Calculated properties

1. Ti2MnTe6 in C2/m, nanosheet, 1 layer: TM (remark: doubtful: it includes the strain energy of another functional's geometry) formation energy -0.53 eV/atom
2. Cs2AgCuO4 in Amm2: SevenNet-0 (machine-learned potential) formation energy -0.87 eV/atom
3. cuprite (cuprous oxide), Na substitutional on Cu, 1 in 16: MS1 (remark: doubtful: it includes the strain energy of another functional's geometry) substitution energy -1.51 eV
4. Ta3NbRu4 in I4/mmm: r2SCAN density 13.68 g/cm³, mean distance to the nearest neighbour 2.744 Å, lattice constant a 6.102 Å, lattice constant c 6.780 Å, mean distance from Ta to its 14 nearest neighbours 2.924 Å, mean distance from Nb to its 14 nearest neighbours 2.924 Å